Formula & Symmetry & System & Functional & Remark & Enthalpy of formation [eV atom⁻¹] \\
\hline
BeGeAs2 & I-42d & - & r2SCAN & - & -0.25 \\
Al1 Ga1 S3 & Cc & - & r2SCAN+D3(BJ) & doubtful: it includes the strain energy of another functional's geometry & -1.06 \\
Nb1 Se6 Sn2 & C2/m & - & LDA & doubtful: it includes the strain energy of another functional's geometry & -0.45 \\
Co1 Nb1 Te2 & P3m1 & - & r2SCAN+D3(BJ) & - & -0.45 \\
Bi1 Ga1 Sn6 & P4/mmm & - & PBEsol+D3 & doubtful: it includes the strain energy of another functional's geometry & 0.02 \\
As3 Bi2 La8 P1 Te2 & C2/m & - & PET-OMAD-S (machine-learned potential) & - & -1.31 \\
ThIr2Ge2 & P4/nmm & - & SevenNet-l3i5 (machine-learned potential) & - & -0.82 \\
As4 Fe4 Se1 Te3 & P1 & - & PBEsol & - & -0.36 \\
Al1 La2 Si1 & Pmc2$_1$ & - & r2SCAN+rVV10+SOC & - & -0.65 \\
F18 Ge2 Sn1 Sr3 & Immm & - & HSE06 & - & -3.21 \\
Fe3In2Si3 & P-1 & - & MS2 & doubtful: it includes the strain energy of another functional's geometry & 0.02 \\
Ge1 Mn4 Sc4 Si3 & Pm & - & MACE-MPA-0 (machine-learned potential) & - & -0.63 \\
Se2 Te4 V3 & Cm & - & MACE-MPA-0 (machine-learned potential) & doubtful: it includes the strain energy of another functional's geometry & -0.45 \\
Ni1 P1 S1 & P2$_1$/c & - & r2SCAN+rVV10 & - & -0.48 \\
B6 C1 Li1 & Amm2 & - & PBEsol & - & -0.25 \\
Ga2 Sn1 Sr1 Zn1 & Imm2 & - & HSE06 & doubtful: it includes the strain energy of another functional's geometry & -0.38 \\
Al9 Ir3 Mo7 Pt3 W2 & P1 & - & r2SCAN & - & -0.24 \\
Cu4 Pd5 Pt1 & P2/m & - & PET-OMat-S (machine-learned potential) & - & -0.05 \\
V2CoNi2Si4 & P3m1 & - & MACE-MPA-0 (machine-learned potential) & - & -0.19 \\
Bi5 S3 Sb1 Te6 & Cm & 2D slab, number of layers: 1 & PET-OMAD-S+D3(BJ) (machine-learned potential) & - & -0.14 \\
Hf3 S2 Se6 Ti1 & C2/m & - & r2SCAN+D3(BJ) & - & -1.56 \\
Ag8 Ba3 & Immm & - & HSE06 & - & -0.21 \\
Al4 Ga1 P2 Sb3 & Cm & - & PBEsol & - & -0.26 \\
Sn1 Te8 Ti1 Zr2 & P2/m & - & TM & doubtful: it includes the strain energy of another functional's geometry & -0.66 \\